First-principles data

With r²SCAN+rVV10, we obtain for polar orthorhombic Hf0.5Zr0.5O2 whose cation sites are 3.12% Al and 3.12% Gd, with 1.56% of the O sites vacant to compensate (stress-free, Hf15Zr15AlGdO63 SQS supercell, one configuration) a density ρ of 8.054 g cm⁻³ and an effective polar vibrational mode frequency of 301 cm^-1. With PBEsol, we obtain for randomly placed W atoms on Al sites in Al (Fm-3m) (c = 5.8/100 per lattice site) a density ρ of 3.76 g cm⁻³ and a ΔV/V0 vs. the defect-free crystal with equal site count (uncertainty ≥ 0.5 percentage points) of -1.9 %.